With r2SCAN+rVV10, we obtain for an isolated slab with 3 metal-atom layers built from bulk ferroelectric Pca21 ZrO2 in the (111) orientation (P ∥ c, OH⁻(ads) on the P+ face and H⁺(ads) on the P− face, 1 of each per 46 Å² cell) (remark: not checked against measurements) a layer-averaged cation Bader charge (cation layer 1, numbered from the positive face of the polarisation) of 2.66 e, a layer-averaged cation Bader charge (cation layer 2, numbered from the positive face of the polarisation) of 2.68 e and a layer-averaged cation Bader charge (cation layer 3, numbered from the positive face of the polarisation) of 2.66 e.